Calculated properties

[DFT-PBE] (100)-oriented α-PbO2-type stannic oxide surface [Pbcn, No. 60], 4.8 Å thin film: surface energy γ = 1.39 J/m^2
[DFT-PBE] (11-20)-oriented BaHfO2 surface [R3m, No. 160], 3.7 Å thin film (remark: doubtful: it includes the strain energy of another functional's geometry): surface energy γ = 0.08 J/m^2
[DFT-PBE] (100)-oriented ferroelectric orthorhombic zirconium dioxide surface, 10.5 Å thin film (remark: doubtful: it includes the strain energy of another functional's geometry): surface energy γ = 1.11 J/m^2 [measured: ZrO2 (phase not stated): mean surface energy = 0.6 J/m²]
[EAM (force field)] (11-20)-oriented CoAg surface [R-3m, No. 166], 9.3 Å thin film: surface energy γ = 1.30 J/m^2